* Cs3YF6 (I4/mmm): r2SCAN+rVV10 formation energy per atom -3.5 eV per atom
* Br4K2Pt (P4/mmm, no. 123): rev-vdW-DF2 formation energy per atom -1.1 eV per atom; vs measured: formation enthalpy = -923.4 kJ/mol